DFT results

[HSE06] Co2 Fe3 Ni1(11-20) surface in P3m1, 4.9 Å thick film (remark: not the ground state): maximum site-projected spin moment = 3.294 μB
[HLE17] Cl2 H8 Mn1 N4 in C2/m: maximum site-projected spin moment = 4.638 μB
[r2SCAN] KMnCl3 in P4/mbm, (100) surface, 10.3 Å film (remark: not the ground state): maximum site-projected spin moment = 4.556 μB
[HSE06] Al1 Fe6 Ga2(100) surface in C2/m, 7.9 Å thick film: maximum site-projected spin moment = 3.278 μB
[HSE06] Al2 Co1 O8 Te1(100) surface in Cmmm, 9.2 Å thick film: maximum site-projected spin moment = 2.533 μB
[HSE12] Ba1 I1 Te1 in C2/m, Se_I, 1/10 substitution: maximum site-projected spin moment = 0.093 μB
[r2SCAN] Ni2 O7 P1 V1 in Cm, Au_Ni, 1/6 substitution: maximum site-projected spin moment = 1.694 μB
[r2SCAN] Cs2 F6 Mn1 Zn1 in Fm-3m, In_Zn, 1/4 substitution: maximum site-projected spin moment = 4.478 μB